First-principles data

| Formula | Space group | Method | Result |
|---|---|---|---|
| Cd$_2$Mg$_2$TeSe$_3$ | C2 | r2SCAN+rVV10 | average volume of magnesium atoms by Bader partitioning 7.0 Å3; average volume of cadmium atoms by Bader partitioning 22.6 Å3; average volume of tellurium atoms by Bader partitioning 48.8 Å3; average volume of selenium atoms by Bader partitioning 40.6 Å3 |
| CaLa4Y15 | P4/mmm | DFT (r2SCAN) | average volume of calcium atoms by Bader partitioning 18.3 Å3; average volume of lanthanum atoms by Bader partitioning 38.0 Å3; average volume of yttrium atoms by Bader partitioning 34.8 Å3 |